Calculated properties

Compound	Symmetry	Case	Theory	Remark	Result
LuFe4B	No. 191	-	DFT (r2SCAN)	-	volume 13 A^3/atom
Fe2CoAl	No. 71	-	DFT (r2SCAN)	-	elongation of the Wulff shape 1.001; degree of flatness of the equilibrium particle shape 1.01; Wulff area fraction of the main facet family 41 %; average surface energy γ_avg of the Wulff particle 2.35 J m-2; 5 nm particle formation energy -0.022 eV per atom; particle sphericity from the Wulff construction 0.96
GaBP2	No. 122	-	DFT (r2SCAN)	-	crystallographic density D_x 3.83 g/cm³; formation energy with respect to competing phases 131 meV per atom; cohesive energy per atom 4.32 eV per atom
Ni5B2	No. 15	F interstitial	DFT (r2SCAN)	-	binding energy of a single interstitial F atom -0.62 eV; change in cell volume induced by one extra fluorine atom 10.3 Å^3; net spin moment change of the simulation cell after inserting one fluorine atom 0.00 μ_B
WGe2(001) surface	No. 139	-	PET-MAD, on structures that it relaxed and DFT didn't	on (001), next to Ge	H2O dissociation barrier starting from the gas-phase molecule, with energies and relaxed structures from a machine-learned interatomic potential 0.63 eV; H2O dissociation barrier from the adsorbed state, with energies and relaxed structures from a machine-learned interatomic potential 0.78 eV; transition-state energy for H2O dissociation (MLIP energies and geometries) 0.63 eV; dissociative adsorption energy of H2O with fragments on neighboring sites, relaxed and evaluated with a machine-learned potential -0.16 eV
HfTi3Ru4	No. 166	-	DFT (r2SCAN)	-	crystallographic density D_x 10.02 g/cm³; formation energy with respect to competing phases 25 meV per atom; cohesive energy per atom 6.52 eV per atom; D(E_F) 0.20 per eV per atom
CuGa15Bi8P8	No. 5	-	r2SCAN+rVV10	-	G 29 GPa; Young's modulus E 75 GPa
Cs4Na3CaAu8	No. 6	neutral Na vacancy defect	DFT (r2SCAN)	-	vacancy-induced change in total magnetic moment 0.00 μ_B
MnFe4SiB2(001) surface	No. 140	-	BEEF-vdW, on RPBE's structures	-	H adsorption energy (BEEF-vdW) -0.38 eV; Cl adsorption energy (BEEF-vdW) -1.42 eV; ΔE_H* − ΔE_Cl* from BEEF-vdW 1.04 eV
Ra3GeO5	No. 140	-	hybrid DFT (HSE06)	-	calculated minimum direct energy gap 3.79 eV; calculated energy gap including spin-orbit interaction 3.69 eV
SrZn(CO3)2	R-3	-	r2SCAN+rVV10	-	E_f -2.0 eV per atom
Ta4GaSi	No. 124	-	DFT (r2SCAN)	-	volume 16 A^3/atom
CuIn8(PF6)7F6	No. 1	-	DFT (r2SCAN)	-	volume 16 A^3/atom
Hf5Ge3	No. 140	-	DFT (r2SCAN)	-	mean formation energy of a set of vacancies 1.68 eV
K2AuSb	No. 63	-	DFT (r2SCAN)	-	E_f -0.6 eV per atom
CsIr2In9	P6/mmm	-	r2SCAN+rVV10	-	A({0001})/A_total from the Wulff construction 1.3 %